- H-terminated Si(001)-(2×1), reaction Si(SiH3)4(g) + H* → Si(SiH3)3* + SiH4(g) (exchange with a surface group; the two bonds swap partners) at a surface Si atom, simulation cell of area 2.36 nm²: HSE06-D3(BJ)//r2SCAN+rVV10 (remark: not checked against measurements) E(TS) − E(adsorbed reactants) 2.56 eV, transition state energy ETS referenced to the non-interacting reactants 1.78 eV, transition-state energy relative to the adsorbed products 2.68 eV, overall barrier Eb (biggest climb from any state to a downstream state, up to and including desorption) 2.56 eV